R-3m B13C2(01-12) on P4/mmm MnIr(112) | r²SCAN+rVV10 | work of separation W_sep 4.99 J m-2 | shortest film–substrate distance 2.03 Å | work function of B13C2 minus that of MnIr 0.827 eV
SiB3(010) on Xe(110) | r²SCAN+rVV10 | work of separation W_sep 0.128 J m-2 | shortest film–substrate distance 3.73 Å | interface dipole 0.266 eV